Simulation summary

* YSc5InN7 (No. 160), neutral V_N defect (site 2 of 7), 42-atom supercell, referenced to the pure elements: PBEsol formation energy 3.56 eV
* Ca3ReO6 (P21/c): PBEsol near-Fermi-level density of states (DOS, window half-width ≈ 0.4 eV) 0.432 states/eV per atom, spin polarisation near the Fermi level 52.93 %, highest spin magnetic moment among all atomic sites 0.499 μB